Calculated properties

Heusler Fe2TiSi, hydrogen at an interstitial site (H_i), in the growth regime where the defect forms most readily by r2SCAN with HSE06 band edges -> energy of formation for net charge +1 with the electron chemical potential at the VBM 1.09 eV, energy of formation for net charge 0 with the electron chemical potential at the VBM 3.02 eV
RbNaZn2P2 (P-3m1, No. 164), aluminum substituting for zinc (AlZn), in the growth regime where the defect forms most readily by r2SCAN with HSE06 band edges -> energy of formation for net charge +1 with the electron chemical potential at the VBM -0.18 eV
defect-spinel Al2S3, hydrogen at an interstitial site (H_i), in the growth regime where the defect forms most readily by r2SCAN with HSE06 band edges -> energy of formation for net charge +1 with the electron chemical potential at the VBM -0.34 eV, energy of formation for net charge -1 with the electron chemical potential at the VBM 3.81 eV
CaGa2O4 (Pna2_1, No. 33), oxygen interstitial (O_i), in the growth regime where the defect forms most readily by r2SCAN with HSE06 band edges -> energy of formation for net charge +2 with the electron chemical potential at the VBM 0.59 eV, energy of formation for net charge +1 with the electron chemical potential at the VBM 1.03 eV, energy of formation for net charge 0 with the electron chemical potential at the VBM 2.11 eV, energy of formation for net charge -1 with the electron chemical potential at the VBM 4.88 eV, energy of formation for net charge -2 with the electron chemical potential at the VBM 7.71 eV